DFT results

vdW-DF3-opt1 run on tetragonal Mg2YSnN [No. 123] finished: density of states N(E) averaged over approximately EF ± 0.2 eV = 0.103 states/eV per atom
r2SCAN run on tetragonal Ag2Zn [No. 139], +1.2% biaxial strain in the (100) plane finished: cell length a = 2.876 Å, cell length c = 11.78 Å, calculated density = 9.584 g/cm^3, mean distance to the closest neighbouring atom = 2.746 Å, smallest first-neighbour distance of zinc = 2.746 Å, maximum distance from Zn to its first-shell neighbors = 2.876 Å
r2SCAN run on orthorhombic Zr2AuZn [No. 25] finished: room-temperature resistivity = 73 μΩ·cm
r2SCAN run on orthorhombic BeZn4SeTe4 [No. 44], +0.5% biaxial strain in the (100) plane finished: V/N = 26 Å^3/atom
vdW-DF-cx run on La2PdGa [Amm2] finished: density of states N(E) averaged over approximately EF ± 0.2 eV = 1.119 states/eV per atom, ⟨vF⟩ = 2.330 10⁵ m/s
PBEsol run on YPdGa2Al4 [P4/mmm] finished: lowest Γ-point phonon frequency excluding acoustic modes (imaginary reported as negative) = 53.94 cm^-1, ρab (phonon-limited, 300 K) = 17.31 μΩ·cm, phonon-limited electrical resistivity ρc at room temperature = 38.00 μΩ·cm, λe-ph = 0.385, electron mean free path at room temperature = 12.28 nm
r2SCAN+rVV10 run on trigonal Ni2Cd3 [No. 164], on the lattice of Pd2Cd3 finished: density of states N(E) averaged over approximately EF ± 0.2 eV = 0.613 states/eV per atom
r2SCAN run on rhombohedral Sc3In2Al2N7 [No. 166], +1% biaxial strain in the (0001) plane finished: lowest Γ-point phonon frequency excluding acoustic modes (imaginary reported as negative) = 74.74 cm^-1
r2SCAN+SOC run on tetragonal CaCu2Zn2 [No. 139] finished: V/N = 17 Å^3/atom
r2SCAN run on cubic CuSn2 [No. 225] finished: cell length a = 6.427 Å, calculated density = 7.529 g/cm^3, mean distance to the closest neighbouring atom = 2.783 Å
r2SCAN+rVV10 run on monoclinic AlBN2 [No. 8], +1% biaxial strain in the (100) plane finished: V/N = 9 Å^3/atom
PBEsol run on tetragonal Rb2NbO3F [No. 107] (remark: without LO-TO splitting) finished: maximum zone-center phonon frequency (no LO-TO splitting) = 781 cm^-1